Q: What does DFT (r2SCAN) give for BiAlO3 [R3m, rhombohedral] (remark: signs depend on the cell's orientation)?
A: The Pockels tensor component r51 is 16.7 pm/V, the Pockels tensor component r13 is 9.22 pm/V, the Pockels tensor component r33 is 7.30 pm/V and the Pockels tensor component r22 is -6.41 pm/V.

Task: estimate the DFT (r2SCAN) result for BiAl(BO3)2 [C2] (remark: signs depend on the cell's orientation).
Answer: Pockels tensor component r61 -3.47 pm/V, Pockels tensor component r63 2.33 pm/V, Pockels tensor component r41 2.22 pm/V, Pockels tensor component r12 -2.17 pm/V, Pockels tensor component r22 -1.86 pm/V and Pockels tensor component r43 -1.64 pm/V

Q: What does DFT (r2SCAN) give for Zn2SiSe4 [I-42m, tetragonal] (remark: signs depend on the cell's orientation)?
A: The Pockels tensor component r41 is -3.32 pm/V and the Pockels tensor component r63 is -2.84 pm/V.

Task: estimate the r2SCAN and r2SCAN+rVV10 result for Sr2ZnP2 [Cmc21, orthorhombic] (remark: signs depend on the cell's orientation).
Answer: Pockels tensor component r13 0.88 pm/V, Pockels tensor component r23 0.85 pm/V, Pockels tensor component r42 -0.58 pm/V, Pockels tensor component r33 -0.53 pm/V and Pockels tensor component r51 0.13 pm/V